compound; symmetry; theory; net magnetic moment μ [μB/atom]
MnO₂; Fd3̄m; r2SCAN+U; 1.00
MgAlBO₄; P2₁/m; r²SCAN; 0.00
NaRh₂Al; Fm3̄m; r²SCAN; 0.00
In₂Ga₄O₉; P6₃/mcm; r²SCAN; 0.00